With HSE06@PBE, we obtain for Zn4InAlO7 [P63/mmc] a calculated band-gap energy of 2.93 eV.

With PBEsol, we obtain for CdO2Zn [Pmn21] (ordered Pm structure with 50% unlike-atom pairs) (remark: doubtful: the gap is so narrow that the bands may be crossed or inverted) a calculated band-gap energy of 0.04 eV.